Computed values

* Pd₃Te₄ (C2/m, No. 12), neutral vacancy on the Te sublattice (4-fold site), 28-atom cell, Pd-rich growth conditions: HSE06 (remark: doubtful: it includes the strain energy of another functional's geometry) energy of formation 0.0 eV
* CaCrH₆Na (F4̄3m, No. 216), neutral vacancy on the Cr sublattice, relative to the pure elements, supercell of 36 atoms: r2SCAN energy of formation 3.0 eV